Simulation summary

We ran r2SCAN on r2SCAN+rVV10 geometries on a surface O atom (bonded to 2 Ti, and to Mo of the adsorbate; 0.3 Å above the adsorbate-free surface's top heavy atom) beside reacted MoOCl4 (split into Cl3MoO (on O and Ti) and Cl (on Ti)) on bare anatase-phase TiO2 (101) substrate (0.86 nm⁻² coverage) (remark: other products may be lower) and found that its Bader charge on O in the ground state is -1.01 e and its net Bader charge of the core-ionized oxygen atom, core-hole charge included is -0.69 e.

When tricarbonyl(trimethylenemethane)ruthenium adsorbed on a full inhibitor layer of pyridine (bound by pyridine → pyridine*; 2.5 per nm²), less one molecule per cell, on bare ruthenium(0001) (1.57 nm² of surface per supercell) is calculated with transition-state theory on rev-vdW-DF2//r2SCAN+rVV10 (remark: not checked against measurements; with estimated vibrations), the Arrhenius activation energy for molecular desorption (250 °C) is 2.53 eV, the 150 °C rate constant for desorption as the intact molecule, as log10(k/s⁻¹) is -12.0, the 250 °C rate constant for desorption as the intact molecule, as log10(k/s⁻¹) is -6.2 and the 350 °C rate constant for desorption as the intact molecule, as log10(k/s⁻¹) is -2.3.

When an O atom (bonded to 4 In; 3.35 Å from the defect) at interstitial H (charge -1; as H on metal; nearest metals In at 1.9 Å, In at 1.9 Å, In at 3.0 Å, In at 3.1 Å and In at 3.4 Å) in amorphous indium-zinc oxide (2:1 In:Zn) is calculated with HSE06 on r2SCAN geometries (remark: such values missed their lab check; a learned potential made the glass; the structure isn't a minimum in HSE06; usually not the lowest form at this charge), the ¹⁷O quadrupole coupling constant (C_Q) is -1.70 MHz.

When the point defect Ti(Hf) in baddeleyite-type hafnium(IV) oxide (most stable geometry for each charge state) is calculated with DD-r2SCAN (remark: not checked against measurements), the (+/0) donor level above the valence band is 0.81 eV, the rate of change with pressure of ET − EV for the (+1/0) level is 4 meV/GPa and the linear pressure coefficient of E_CBM − ε(+1/0) is 4 meV/GPa.

When the dissociation of Co(cyclo[C(CHCH3)CHCHCHCH])* into Co* and cyclo[C(CHCH3)CHCHCHCH]* on the Al/Co-terminated CoAl(110) surface is calculated with harmonic transition-state theory on RPBE//rev-vdW-DF2 (remark: the program warned about an electronic state; the barrier may be far too high, as the path may not begin at the reactant's lowest pose), the log10 of the forward rate coefficient in s⁻¹ at 200 °C is 2.3, the log10 of the forward rate coefficient in s⁻¹ at 300 °C is 4.2 and the log10 of the forward rate coefficient in s⁻¹ at 400 °C is 5.5.

When the F(i)–F(i) center in gallium mononitride (GaN) (charge -2, atom: F with 5 Ga at 1.91 to 2.45 Å, 4 N at 2.42 to 2.46 Å and 1 F at 2.46 Å, part of the defect) is calculated with PBEsol ΔSCF on r2SCAN geometries (remark: such values missed their lab check, which had only other elements), the F 1s core-level shift with respect to F_N in the +2 charge state is -3.64 eV.

We ran transition-state theory on r2SCAN+rVV10 on a single Cu adatom on Ir(111) with a quarter monolayer of S (remark: not checked against measurements; the added element's arrangement is assumed) and found that its rate constant k_hop(25 °C) per path, easiest direction is 1.1e+07 s⁻¹, its rate constant k_hop(100 °C) per path, easiest direction is 1.2e+08 s⁻¹, its rate constant k_hop(250 °C) per path, easiest direction is 1.8e+09 s⁻¹ and its rate constant k_hop(400 °C) per path, easiest direction is 8.1e+09 s⁻¹.

When the point defect W(B) in cubic boron monophosphide is calculated with r2SCAN with HSE06 band edges, the zero-phonon line for electron capture in charge state +1 is 1.07 eV, the relaxation energy for electron capture in charge state +1 is 0.09 eV, the mean phonon energy ħω for electron capture at q = +1 is 67 meV, the lower-bound Huang-Rhys factor for capture of an electron by the defect with charge +1 is 1.3, the classical barrier for nonradiative electron capture in the +1 charge state is 2.79 eV and the spectral width of the emission at T = 300 K (e⁻ capture, initial q = +1) is 0.19 eV.

We ran ωB97M-V//r2SCAN+rVV10 on the etch step *In + *PH + HF(g) + HF(g) → *In-F + *PH-H + HF(g) (HF splitting its H-F bond over In and PH, with a second HF as the proton's relay) on InP(100)-(2×2), ending in P dimers with one H each (periodic surface cell, 1.39 nm² in area) (remark: not checked against measurements) and found that its activation barrier relative to the adsorbed state is 0.85 eV, its transition-state energy relative to the separated reactants is -0.06 eV and its reverse barrier from an intermediate is 1.00 eV.

When the reaction BH* → B* + H* (decomposition of an adsorbed fragment; the group's H moves to a surface Ge atom that is bonded to its site) bridging neighbouring atoms of two dimers in one row (Ge and Ge) on otherwise unpassivated Ge(001)-(2×1) (slab model with a 2.56 nm² lateral cell) is calculated with r2SCAN+rVV10 (remark: other bonds change too; the surface rearranged as it relaxed), the R(H-Ge) in the transition-state geometry, new bond is 1.63 angstrom, the d(B–H) at the TS (bond cleaved) is 1.85 angstrom and the lower bound on ν‡ (imaginary mode, absolute value) is 751 cm⁻¹.

When Zr2Ni7 (C2/m) (r2SCAN structure, axes a < c < b) is calculated with LAK + Boltzmann transport with a constant relaxation time (remark: the same calculation in r2SCAN missed its lab check on Hall coefficients for a constant mean free path), the directionally averaged low-field Hall coefficient R0 at T = 295 K is 2.20 ×10⁻¹⁰ m³/C.

We ran optB88-vdW//rev-vdW-DF2 on the reaction CH3C(CH3)NCCH2* → CH3C(CH2)NCCH2* + H* on Si-terminated CoSi2(111) (remark: the same calculation in rev-vdW-DF2 missed its lab check) and found that its ETS − EIS, with the adsorbed reactant as initial state is 0.84 eV.